First-principles data

With DFT-r2SCAN, we obtain for the 99Ru Mössbauer spectrum of tetragonal DyRu₄B₄ [I4₁/acd] an isomer shift at Ru nuclei with respect to a metallic Ru absorber of -0.22 mm/s, a Ru Mössbauer quadrupole coupling constant e²qQ of -0.44 mm/s, a principal EFG component V$_{zz}$ at the Ru site of -5.67 ×10²¹ V/m² and an EFG asymmetry parameter η at the Ru site of 0.87.

Calculations on the 99Ru Mössbauer resonance in Sc$_{4}$Mg$_{3}$Ru [P4/mmm] with DFT-r2SCAN yield an isomer shift at Ru nuclei with respect to a metallic Ru absorber of -0.02 mm/s, a Ru Mössbauer quadrupole coupling constant e²qQ of 0.28 mm/s, a principal EFG component V$_{zz}$ at the Ru site of 3.63 ×10²¹ V/m² and an EFG asymmetry parameter η at the Ru site of 0.00.

Calculations on the 99Ru Mössbauer resonance in MgRuO$_{4}$ [Pnc2] with DFT-r2SCAN yield an isomer shift at Ru nuclei with respect to a metallic Ru absorber of 0.25 mm/s, a Ru Mössbauer quadrupole coupling constant e²qQ of -0.97 mm/s, a principal EFG component V$_{zz}$ at the Ru site of -12.6 ×10²¹ V/m² and an EFG asymmetry parameter η at the Ru site of 0.61.

With DFT-r2SCAN, we obtain for the 99Ru Mössbauer resonance in La$_{3}$RuGa [Pnma] an isomer shift at Ru nuclei with respect to a metallic Ru absorber of 0.10 mm/s, a Ru Mössbauer quadrupole coupling constant e²qQ of 1.09 mm/s, a principal EFG component V$_{zz}$ at the Ru site of 14.0 ×10²¹ V/m² and an EFG asymmetry parameter η at the Ru site of 1.

With DFT-r2SCAN, we obtain for the 99Ru Mössbauer resonance in Ca$_{2}$RuGaN [P4/mmm] an isomer shift at Ru nuclei with respect to a metallic Ru absorber of -0.10 mm/s, a Ru Mössbauer quadrupole coupling constant e²qQ of -1.28 mm/s, a principal EFG component V$_{zz}$ at the Ru site of -16.5 ×10²¹ V/m² and an EFG asymmetry parameter η at the Ru site of 0.00.

With DFT-r2SCAN, we obtain for the 99Ru Mössbauer resonance in Y$_{2}$RuSi$_{2}$ [P4/mbm] an isomer shift at Ru nuclei with respect to a metallic Ru absorber of -0.38 mm/s, a Ru Mössbauer quadrupole coupling constant e²qQ of 0.57 mm/s, a principal EFG component V$_{zz}$ at the Ru site of 7.39 ×10²¹ V/m² and an EFG asymmetry parameter η at the Ru site of 0.00.

Calculations on the 99Ru Mössbauer resonance in LaRu$_{2}$Zn$_{3}$ [P6/mmm] with DFT-r2SCAN yield an isomer shift at Ru nuclei with respect to a metallic Ru absorber of -0.43 mm/s, a Ru Mössbauer quadrupole coupling constant e²qQ of -0.42 mm/s, a principal EFG component V$_{zz}$ at the Ru site of -5.37 ×10²¹ V/m² and an EFG asymmetry parameter η at the Ru site of 0.00.

With DFT-r2SCAN, we obtain for the 99Ru Mössbauer spectrum of orthorhombic RbRuOsO₆ [Imma] an isomer shift at Ru nuclei with respect to a metallic Ru absorber of -0.03 mm/s, a Ru Mössbauer quadrupole coupling constant e²qQ of -0.33 mm/s, a principal EFG component V$_{zz}$ at the Ru site of -4.22 ×10²¹ V/m² and an EFG asymmetry parameter η at the Ru site of 0.22.

Calculations on the 99Ru Mössbauer spectrum of Sc4RuRh3 [I4/mmm] with DFT-r2SCAN yield an isomer shift at Ru nuclei with respect to a metallic Ru absorber of -0.16 mm/s, a Ru Mössbauer quadrupole coupling constant e²qQ of 0.03 mm/s, a principal EFG component V$_{zz}$ at the Ru site of 0.42 ×10²¹ V/m² and an EFG asymmetry parameter η at the Ru site of 0.00.

Calculations on the 99Ru Mössbauer resonance in VFeRu [P-3m1] with DFT-r2SCAN yield an isomer shift at Ru nuclei with respect to a metallic Ru absorber of 0.12 mm/s, a Ru Mössbauer quadrupole coupling constant e²qQ of 0.19 mm/s, a principal EFG component V$_{zz}$ at the Ru site of 2.50 ×10²¹ V/m² and an EFG asymmetry parameter η at the Ru site of 0.00.

With DFT-r2SCAN, we obtain for the 99Ru Mössbauer resonance in Ca$_{2}$GaRuO$_{6}$ [P2$_{1}$/c] an isomer shift at Ru nuclei with respect to a metallic Ru absorber of 0.03 mm/s, a Ru Mössbauer quadrupole coupling constant e²qQ of -0.06 mm/s and a principal EFG component V$_{zz}$ at the Ru site of -0.82 ×10²¹ V/m².

Calculations on the 99Ru Mössbauer resonance in RbCeRuH$_{6}$ [F-43m] with DFT-r2SCAN yield an isomer shift at Ru nuclei with respect to a metallic Ru absorber of -0.15 mm/s and a Ru Mössbauer quadrupole coupling constant e²qQ of 0.00 mm/s.

Calculations on the 99Ru Mössbauer resonance in Zr$_{3}$Ru$_{2}$Zn [P4/mmm] with DFT-r2SCAN yield an isomer shift at Ru nuclei with respect to a metallic Ru absorber of 0.00 mm/s, a Ru Mössbauer quadrupole coupling constant e²qQ of -0.07 mm/s, a principal EFG component V$_{zz}$ at the Ru site of -0.93 ×10²¹ V/m² and an EFG asymmetry parameter η at the Ru site of 0.00.

Calculations on the 99Ru Mössbauer resonance in TiCoRuGe [F-43m] with DFT-r2SCAN yield an isomer shift at Ru nuclei with respect to a metallic Ru absorber of -0.29 mm/s, a Ru Mössbauer quadrupole coupling constant e²qQ of -0.03 mm/s, a principal EFG component V$_{zz}$ at the Ru site of -0.41 ×10²¹ V/m² and an EFG asymmetry parameter η at the Ru site of 0.00.

Calculations on the 99Ru Mössbauer resonance in La$_{6}$Ru$_{2}$Ga [C2/m] with DFT-r2SCAN yield an isomer shift at Ru nuclei with respect to a metallic Ru absorber of -0.03 mm/s, a Ru Mössbauer quadrupole coupling constant e²qQ of 1.19 mm/s, a principal EFG component V$_{zz}$ at the Ru site of 15.3 ×10²¹ V/m² and an EFG asymmetry parameter η at the Ru site of 0.20.

With DFT-r2SCAN, we obtain for the 99Ru Mössbauer spectrum of V14WRu [Cmmm] an isomer shift at Ru nuclei with respect to a metallic Ru absorber of 0.23 mm/s, a Ru Mössbauer quadrupole coupling constant e²qQ of -0.12 mm/s, a principal EFG component V$_{zz}$ at the Ru site of -1.52 ×10²¹ V/m² and an EFG asymmetry parameter η at the Ru site of 0.76.